Simulation summary

the Bethe-Salpeter equation (on r2SCAN's bands) run on Ca3Hf2O7 (Cmcm), gap: G0W0 finished: BSE binding energy of the lowest singlet exciton = 0.476 eV, splitting between the lowest singlet and the first non-dark singlet = 0.000 meV
r2SCAN meta-GGA run on SrAl2Sb2O7 (R-3), (11-20) surface finished: surface formation energy = 0.9 J m⁻²
r2SCAN meta-GGA run on AgZn2GaS4 (I-42m) finished: calculated density = 4.42 g/cm3, energy relative to competing phases = 10 meV atom⁻¹, energy of cohesion = 3.36 eV per atom
HSE06 hybrid DFT run on SrAl2SiO3N2 (P2_12_12_1) finished: calculated smallest direct band-gap energy E_g,dir = 5.29 eV, calculated SOC-corrected band gap = 5.29 eV
r2SCAN+rVV10 run on C4N4S3 (Pbcn), (010) face finished: surface formation energy = 0.2 J m⁻²
r2SCAN meta-GGA run on CaSn(BO3)2 (R-3) finished: calculated density = 4.17 g/cm3, energy relative to competing phases = -16 meV atom⁻¹, energy of cohesion = 6.11 eV per atom; vs expt.: density = 4.2 g/cm³ (nordenskiöldine, dolomite type, natural mineral)
r2SCAN meta-GGA run on Cu6NbO8 (I422) finished: formation energy per atom = -1.1 eV per atom
r2SCAN meta-GGA run on ordered AgBTe0.5Se1.5 (C2), (101) face finished: surface formation energy = 0.3 J m⁻²